crystal, space group, functional, specific surface energy [J/m²], work function [eV]
ordered TiGe₀.₅Si₁.₅, Pmma, "r2SCAN, for its lowest face", 1.15, 4.16